Q: What does AM05 give for SrRuO4F (C2/m)?
A: The net magnetic moment μ is 0.15 μB per atom.

Task: estimate the rVV10+SOC result for InGa3PSb3 (P3m1) (-1% uniaxial strain along [0001]) (remark: doubtful: so small a gap may close between the k-points).
Answer: calculated band gap 0.03 eV